DFT results

compound  symmetry  theory  directionally averaged hole effective mass (harmonic mean) [mₑ]
MgZn4S5  R3m  PBE+D4  0.459